Compound & System & Method & Remark & Result \\
\hline
α-cristobalite SiO2(101) with 4.9 single silanols per nm² & N atom (in a molecule with no bond to the surface; bonded to H, N and C; donating an H bond to O) of intact adsorbed benzotriazole, coverage 0.61 per nm² & r2SCAN on r2SCAN+rVV10 geometries & - & Q_Bader of N (ground state) -0.87 e; Bader charge of N with the core hole (hole charge included) -0.95 e; number of electrons gained by the adsorbate on core-hole formation from Bader analysis, which overestimates the charge transfer 0.10 \\
InGaZnO4 quenched into the amorphous state at 270 K ps⁻¹ & Ga atom (bonded to 5 O at 1.85 to 2.12 Å), defect-free, quenched sample 8 & r²SCAN & such values missed their lab check; a learned potential made the glass & ⁷¹Ga quadrupolar coupling constant C_Q -29.3 MHz; quadrupole asymmetry parameter η 0.80 \\
F-terminated amorphous HfO2 (6.7 F nm⁻²) & reaction F* + SiMe3(NMe2) → NMe2* + SiMe3F (SiMe3(NMe2) = (dimethylamino)trimethylsilane), 1.19 nm² cell & HSE06-D3(BJ)//r2SCAN+rVV10 & r2SCAN+rVV10 missed its lab check on barriers; one patch of a glass that a learned potential made; the slab has a lower form & E_a from the adsorbed state 1.78 eV; E_TS − E(separated reactants) 0.12 eV \\
cyclo-CCCCHCHCH_ads at the Ru(10-15) surface & - & rev-vdW-DF2 & - & nearest surface Ru distance from adsorbate C 2.04 Å; maximum C–C bond distance in the adsorbate 1.45 Å; intramolecular C–H bond length of the adsorbed species 1.09 Å \\